DFT results

| crystal | system | method | remark | r(Ru···O) of the scissile bond in the transition structure [Å] | imaginary frequency of the transition state (magnitude, rigid slab) [1/cm] | Q_ads^TS (Bader, net) [e] | change in forward activation energy on including zero-point energy [eV] |
|---|---|---|---|---|---|---|---|
| the reaction Ru(CH3C(O)CHC(CH2)O)(acac)(CO)2* → Ru(acac)(CO)2* + CH3C(O)CHC(CH2)O* on Ru(10-11) | acac: acetylacetonate | rev-vdW-DF2 | close to its periodic image, so may depend on the cell's size | 2.64 | 60 | -1.92 | -0.05 |
| the reaction Ru(acac)* → Ru* + acac* on Ru/Si-terminated CsCl-type RuSi(110) | acac: acetylacetonate | rev-vdW-DF2 | - | 2.51 | 54 | -1.33 | -0.05 |